DFT results

formula  system  method  remark  result
the reaction NH3* + O* → NH2* + OH* on Ru(0001) precovered with 11.8 O per nm²  1.02 nm² cell  optB88-vdW//rev-vdW-DF2  the same calculation in rev-vdW-DF2 missed its lab check on clean surfaces' barriers  ΔE‡ from the separately adsorbed reactants 1.84 eV; reverse barrier referenced to the products adsorbed separately 0.91 eV; ΔΔE_TS (covered − clean, each vs. gas phase) 1.41 eV
conversion of surface-bound N(CH3)2 and NH3 into surface-bound HN(CH3)2 and NH2 on Mo(110)  -  rev-vdW-DF2  this method missed its lab check  ΔE‡ from the separately adsorbed reactants 0.80 eV